Computed values

Q: What does PBEsol give for LaSeO$_3$F (P-1, #2)?
A: The S-wave velocity of the polycrystalline material is 1.873 km s⁻¹ and the elastic Debye temperature θ$_D$ is 233.9 K.

Q: What does r2SCAN+SOC give for YHfPt4Ga2 (P-6m2) (remark: doubtful: it includes the strain energy of another functional's geometry)?
A: The formation enthalpy is -1.08 eV per atom.

Task: estimate the PET-OMAD-S (machine-learned potential) result for the (11-20) surface of Pd-Au-In-Sn compound Pd$_3$Au$_2$In$_2$Sn (R3m, #160) (6.6 Å thick).
Answer: surface formation energy 0.98 J/m^2

Q: What does PBEsol give for the Sr-Cu-In compound Sr$_3$Cu$_2$In$_4$ (C2/m, #12)?
A: The lowest zone-centre optic mode frequency (negative when imaginary) is 42.55 1/cm.

Q: What does r2SCAN+SOC give for Bi substituting for As in Cu3AsTe4 (I-42m) (1 in 4)?
A: The density of electronic states g(E) within roughly 0.4 eV on either side of the Fermi level is 0.403 states/eV per atom.

Q: What does PBEsol give for $\mathrm{Sn_{Al}}$ (site 2 of 2) in ordered In$_{0.6}$Al$_{0.4}$Sb (R3m, #160) (substituted fraction x = 1/8)?
A: The substitution energy is 0.65 eV.

Q: What does HSE06 give for the (110) surface of VN (vanadium nitride) (I4$_1$md, #109) (7.5 Å thick) (remark: doubtful: it includes the strain energy of another functional's geometry)?
A: The surface formation energy is 3.35 J/m^2.

Q: What does r²SCAN give for the (11-20) surface of Ti-Cu-Al compound Ti$_3$Cu$_4$Al$_2$ (P-3m1, #164) (4.2 Å thick)?
A: The work function Φ is 4.13 eV.

Q: What does r²SCAN give for the (100) surface of BeZnS2 (Pna21) (12.4 Å film)?
A: The EA is 2.76 eV.

Q: What does PBEsol give for the (11-20) surface of Hf$_2$CSn (R3m, #160) (9.9 Å thick)?
A: The density of electronic states g(E) within roughly 0.2 eV on either side of the Fermi level is 0.546 states/eV per atom.

Q: What does r²SCAN give for Sr$_2$CuO$_2$Cl (R-3m, #166)?
A: The a is 4.012 Å and the unit cell dimension c is 27.46 Å.

Task: estimate the MS-PBEl result for KAg$_3$ZrSe$_2$S$_2$ (Cmm2, #35).
Answer: conduction-band effective mass 0.30 mₑ

Task: estimate the MACE-MPA-0 (machine-learned potential) result for the Ta-Pd-In-Ga compound Ta$_2$Pd$_{18}$InGa$_3$ (I4/mmm, #139).
Answer: bulk modulus K 169 GPa

Task: estimate the DD-r2SCANH result for Ca substituting for K (site 1 of 2) in Cs3RbK2Sb2 (P3m1) (1 in 8).
Answer: calculated widest DOS gap near the Fermi level E$_F$ 0.346 eV and largest atomic spin magnetic moment 0.067 μ_B

Q: What does SOGGA11 give for Cd substituting for Ag in RbAgZnSe2 (C2/m) (1 in 6) (remark: doubtful: it includes the strain energy of another functional's geometry)?
A: The substitution energy is 0.85 eV.

Task: estimate the HSE06 result for CdZn$_3$S$_2$Se$_2$ (Pm, #6).
Answer: a 6.556 Å, cell length b 4.000 Å and unit cell dimension c 6.979 Å